* Tl2Cu9Se6 (space group P21/m): r²SCAN theoretical density 7.16 g/cm3, energy relative to competing phases 13 meV per atom, cohesive energy (E_coh) 3.43 eV atom⁻¹, total DOS at the Fermi energy 0.35 per eV per atom